We ran GGA-PBEsol on ordered Si₀.₂₅Ge₀.₇₅O₂ in P-4 ((001) plane strained biaxially by -2.4%) and found that its volume is 15.3 Å³ per atom.
We ran GGA-PBEsol on Au1 Co1 In1 in Imma and found that its density is 11.55 g/cm³, its mean distance to the nearest neighbour is 2.598 Å, its lattice constant a is 5.539 Å, its lattice constant b is 6.510 Å, its lattice constant c is 5.910 Å and its mean distance from the Co site to its 10 nearest neighbours is 2.632 Å.
We ran r2SCAN meta-GGA on Mo1 Ni2 in Cmcm and found that its density is 9.819 g/cm³, its mean distance to the nearest neighbour is 2.513 Å, its lattice constant a is 2.572 Å, its lattice constant b is 13.50 Å, its lattice constant c is 4.157 Å and its mean distance from the Ni site to its 12 nearest neighbours is 2.572 Å.
We ran HSE06 hybrid DFT on ZnTlAs3O6 in R3 and found that its energy of formation is -1.15 eV per atom.
We ran TPSS on Bi1 Ca1 Zn1 in I4/mmm (remark: doubtful: it includes the strain energy of another functional's geometry) and found that its energy of formation is -0.40 eV per atom.
We ran HSEsol on Cl3 In1 K1 in R3 ((0001) plane strained biaxially by -0.5%) and found that its computed smallest direct gap is 3.306 eV.
When Nb2Sn in Cmmm (on the lattice of Hf2Sn) is calculated with SG4, the density of states within about 0.2 eV of the Fermi level is 0.706 states/eV per atom.
When I3 P1 Zn3 in Pm is calculated with GGA-PBEsol, the shear modulus (Hill average) is 15.58 GPa, the Young's modulus (Hill average) is 39.61 GPa, the Poisson's ratio (Hill average) is 0.271, the longitudinal speed of sound in a polycrystal is 3.154 km/s and the transverse speed of sound in a polycrystal is 1.769 km/s.
We ran DFT-LDA on Al4 Ga1 In1 Pd4 in C2/m (under 9 GPa pressure) and found that its density of states within about 0.2 eV of the Fermi level is 0.246 states/eV per atom.
We ran HSE06 hybrid DFT on YLuTi2N2O4 in C2 (remark: doubtful: it includes the strain energy of another functional's geometry) and found that its energy of mixing from YTiNO2 and LuTiNO2 in the I212121 structure is -0.460 meV/atom.
When In3GaP2As2 in Cm is calculated with SevenNet-l3i5 (machine-learned potential), the volume is 26.5 Å³ per atom.
We ran PET-MAD-S 1.6 (machine-learned potential) on ordered Mg₀.₂₅Cd₀.₇₅Te in R3m and found that its volume is 34.8 Å³ per atom.